Relaxed structures from a DFT study of Gd on Hf's site in HfZrO4 (P-1)

They can include metastable forms and reference structures, such as a clean host or a free molecule. Learned potentials proposed many of the starting structures, and made any amorphous part.

A periodic cell (GdHf11O48Zr12, charge +1), relaxed in r2SCAN with forces of up to 0.36 eV/Å left:
72
Lattice="-6.0065 5.1987 -5.2178 -6.0416 -5.2094 -5.2139 -3.3502 0.0228 10.493" pbc="T T T"
O -8.57 -0.912 -7.005
O -9.128 1.752 -6.847
Zr -10.392 0.043 -6.684
Hf -7.397 -2.416 -6.276
O -10.968 -1.339 -5.283
O -6.384 -3.996 -5.16
O -11.207 1.264 -5.077
O -6.275 1.324 -5.109
O -8.17 3.342 -4.547
O -8.128 -1.777 -4.357
Hf -9.845 -2.844 -4.09
Gd -4.775 -2.738 -4.086
Hf -9.902 2.458 -3.968
Zr -6.972 -0.187 -3.687
Zr -12.061 -0.243 -3.643
O -8.704 0.879 -3.472
O -10.48 -1.361 -2.685
O -5.31 3.867 -2.734
O -5.432 -1.236 -2.589
O -5.843 1.386 -2.497
O -5.894 -3.959 -2.417
O -10.969 1.359 -2.423
O -7.666 4.237 -1.855
O -12.806 -0.942 -1.8
O -7.717 -0.906 -1.773
O -2.467 -0.819 -1.78
Zr -9.4 0.198 -1.476
Zr -4.238 0.222 -1.49
Zr -14.486 0.256 -1.451
Hf -6.465 -2.37 -1.063
Hf -6.505 2.764 -1.062
O -8.144 -3.511 -0.752
O -8.194 1.707 -0.776
O -3.089 1.768 -0.777
O -10.023 -1.293 -0.065
O -4.862 -1.308 -0.046
O -5.391 1.253 0.138
O -10.486 1.265 0.2
O -7.2 -1.737 0.814
O -12.404 -1.593 0.845
O -7.225 3.488 0.805
Hf -8.914 -2.817 1.125
Hf -8.916 2.399 1.122
Zr -0.956 -0.254 1.473
Zr -11.051 -0.26 1.608
Zr -6.047 -0.206 1.562
O -2.667 0.814 1.79
O -7.724 0.903 1.846
O -7.728 -4.291 1.856
O -12.556 1.197 2.269
O -9.559 -1.332 2.53
O -9.537 3.871 2.541
O -4.466 -1.341 2.586
O -10.034 -3.796 2.767
O -9.983 1.374 2.784
O -4.927 1.354 2.781
O -6.799 -0.936 3.443
Zr -8.455 0.243 3.778
Zr -3.33 0.226 3.757
Hf -10.595 2.885 4.106
Hf -5.583 -2.372 4.238
Hf -5.561 2.833 4.183
O -7.182 -3.613 4.54
O -7.246 1.725 4.516
O -3.941 -1.267 5.146
O -9.257 -1.176 5.132
O -9.12 3.94 5.157
O -4.455 1.314 5.38
O -6.255 -1.602 6.024
Hf -8.032 2.402 6.362
Zr -5.114 -0.159 6.786
O -6.846 0.952 7.11

A periodic cell (GdHf11O48Zr12, charge +1), relaxed in r2SCAN with forces of up to 0.22 eV/Å left:
72
Lattice="-6.0065 5.1987 -5.2178 -6.0416 -5.2094 -5.2139 -3.3502 0.0228 10.493" pbc="T T T"
O -8.55 -0.946 -7.002
Zr -10.247 0.197 -6.726
Hf -7.372 -2.406 -6.287
Hf -7.314 2.782 -6.313
O -9.018 1.688 -5.995
O -10.942 -1.321 -5.323
O -6.287 -3.965 -5.143
O -11.358 1.256 -5.074
O -6.246 1.303 -5.072
O -8.094 3.521 -4.48
O -8.15 -1.761 -4.396
Hf -9.765 2.37 -4.156
Hf -9.849 -2.829 -4.117
Zr -12.05 -0.25 -3.69
Zr -6.95 -0.216 -3.69
O -8.598 0.918 -3.362
O -10.473 -1.381 -2.708
O -5.344 3.88 -2.727
O -5.437 -1.249 -2.588
O -10.909 1.316 -2.524
O -5.726 1.39 -2.473
O -5.877 -3.881 -2.421
O -2.569 -1.039 -1.975
O -7.708 -0.93 -1.771
O -7.669 4.278 -1.782
O -12.712 -0.838 -1.709
Zr -9.355 0.177 -1.471
Zr -4.275 0.145 -1.442
Zr -14.41 0.271 -1.419
Hf -6.463 2.806 -1.07
Hf -6.481 -2.408 -1.046
O -8.181 -3.495 -0.755
O -3.04 1.663 -0.846
O -8.174 1.709 -0.748
O -10.023 -1.29 -0.061
O -4.88 -1.304 -0.064
O -5.377 1.25 0.148
O -10.509 1.28 0.151
O -7.2 -1.746 0.839
O -7.226 3.463 0.837
O -12.316 -1.824 0.919
Hf -8.911 -2.785 1.128
Hf -8.898 2.327 1.149
Zr -0.902 -0.181 1.524
Zr -11.136 -0.246 1.605
Zr -6.009 -0.234 1.563
O -2.637 0.888 1.839
O -7.764 -4.324 1.857
O -12.796 0.844 1.915
O -7.731 0.843 1.855
O -4.383 -1.378 2.509
O -9.548 -1.377 2.561
O -9.482 3.842 2.572
O -10.067 -3.854 2.775
O -10.02 1.334 2.794
O -4.935 1.337 2.776
O -6.706 -0.944 3.459
Zr -3.341 0.226 3.734
Zr -8.405 0.2 3.816
Hf -5.461 -2.476 4.006
Hf -5.551 2.806 4.186
O -7.306 1.815 4.437
O -7.169 -3.407 4.452
O -9.282 -1.196 5.134
O -4.177 -1.33 5.219
O -9.084 3.943 5.17
O -4.43 1.288 5.378
O -6.842 -0.441 5.968
Hf -8.088 2.498 6.324
Gd -8.038 -2.703 6.427
Zr -4.922 -0.153 6.845
O -6.925 0.696 6.931
